Simulation summary

With GGA-PBEsol, we obtain for Au3CuRe (C2/c) (-2% biaxial strain in the (100) plane) a calculated band gap of 0.0 eV.
Calculations on Fe2MnNi5Pt2 (P4/mmm) (+1% uniaxial strain along [100]) with CHGNet 0.3.0 (machine-learned potential) yield a volume of 12 Å³ per atom.
Calculations on CrO8RbSe2 (P-3) (spins 120° spiral) with HSE yield a net moment of 0.0 μB per atom.
With revTPSS, we obtain for GaInMgO4 (R3m) (+0.8% biaxial strain in the (0001) plane) a volume of 12 Å³ per atom.
With evGW@r2SCAN, we obtain for KLiO4Zn3 (Cm) a calculated band gap of 4.5 eV.
Calculations on C10H9NO2 (P2_1) with PET-OMAD-S+D3(BJ) (machine-learned potential) (remark: without LO-TO splitting) yield a top optical phonon of 3114 cm⁻¹.
Calculations on GeIn2S2Te2 (Pmm2) (at 0.5 GPa) with DFT-LDA yield a density of states within about 0.4 eV of the Fermi level of 0.321 states/eV per atom.
With r²SCAN, we obtain for Ba4Ni (Fdd2) (+2% biaxial strain in the (001) plane, other dimensions held) a mean distance to the nearest neighbour of 3.078 Å, a shortest distance from Ni to its first shell of neighbours of 3.009 Å and a longest distance from Ni to its first shell of neighbours of 3.217 Å.